DFT results

Q: What does r2SCAN+rVV10 give for lithium calcium bromide (Li2CaBr4) (C2/m)?
A: The effective electron mass in the b direction is 0.48 m0, the m_e* (14° from [100]) is 0.87 m0 and the electron effective mass at 14° from the normal to the ab plane is 2.1 m0.

Q: What does DFT-r2SCAN give for Na3SrB5O10 (P-1)?
A: The effective electron mass at 12° to the [1−10] direction is 0.50 m0, the effective electron mass at 21° to the [11−1] direction is 0.54 m0 and the effective electron mass at 10° to the [011] direction is 0.71 m0.